First-principles data

Measurements on unstrained B (β-rhombohedral, R-3m) find an electron mass of 4.5 m_e. At the vdW-DF2 level, alpha-B [R-3m] (-2% biaxial strain in the (0001) plane) (remark: doubtful) shows an electron effective mass m* of 1.33 m_e.